DFT results

crystal, symmetry, functional, result
ordered Sc₁.₅Al₁.₅NO₃, C2/m, r²SCAN+D3(BJ)-ATM, formation energy per atom -2.96 eV per atom
GaCdSbTe, R3m, B3PW91, calculated minimum vertical band gap 0.868 eV